Within r²SCAN, RbSn in I4₁/acd is found to have an effective mass of electrons of 0.52 m₀.

Within r2SCAN+rVV10, RbBeCl₃ in C2/m is found to have an effective mass of electrons of 0.42 m₀.

EuGeSbO₆ in P312 was studied in r²SCAN, where its effective mass of electrons equals 11.00 m₀.

Cs₅KF₆ in C2/m was studied in r²SCAN, where its effective mass of electrons equals 0.45 m₀.

K₃Ho₂YO₆ in C2/m was studied in r²SCAN, where its effective mass of electrons equals 0.68 m₀.

AgCrTeO6 in Cc was studied in r²SCAN, where its effective mass of electrons equals 1.80 m₀.

Ba2RhTaO6 in Fm-3m was studied in r²SCAN, where its effective mass of electrons equals 0.49 m₀.

C₂₆H₁₆F₈P₂ in P1̄ was studied in r2SCAN+rVV10, where its effective mass of electrons equals 6.60 m₀.

GaHfCl₅ in C2/c was studied in r2SCAN+rVV10, where its effective mass of electrons equals 1.40 m₀.

RbGdFeO₃ in P2₁/m was studied in r2SCAN+U, where its effective mass of electrons equals 0.61 m₀.

Within r2SCAN+U, Y₂MnHfO₆ in P2₁/c is found to have an effective mass of electrons of 3.90 m₀.

Within r²SCAN, Sr8Cr3N8 in C2/m is found to have an effective mass of electrons of 9.50 m₀.

CaUS3 in Pnma was studied in r²SCAN, where its effective mass of electrons equals 6.10 m₀.

Within r2SCAN+rVV10, Rb₂PmBiS₄ in P2/m is found to have an effective mass of electrons of 0.46 m₀.

K₃UO₄ in P2/c was studied in r2SCAN+U, where its effective mass of electrons equals 15.00 m₀.

Within r2SCAN+rVV10, KCuAuBr6 in P1 is found to have an effective mass of electrons of 5.30 m₀.

RbLaZnS3 in Cmcm was studied in r2SCAN+rVV10, where its effective mass of electrons equals 0.54 m₀.

Within r2SCAN+rVV10, NH₄NO₃-II is found to have an effective mass of electrons of 2.40 m₀.

Cm₂(CN₂)₃ in C2/m was studied in r²SCAN, where its effective mass of electrons equals 1.10 m₀.

TlAgSeCl₆ in P312 was studied in r2SCAN+rVV10, where its effective mass of electrons equals 1.30 m₀.

C₂₄H₃₀Fe₄O₁₄ in P1̄ was studied in r2SCAN+rVV10, where its effective mass of electrons equals 8.40 m₀.

Within r2SCAN+rVV10, C₃₀H₂₂Br₈Cd₂N₄O₁₂ in P1̄ is found to have an effective mass of electrons of 3.00 m₀.

CsLiUCl₆ in P312 was studied in r2SCAN+U, where its effective mass of electrons equals 35.00 m₀.

TlPbO2Br in P21/m was studied in r2SCAN+rVV10, where its effective mass of electrons equals 1.50 m₀.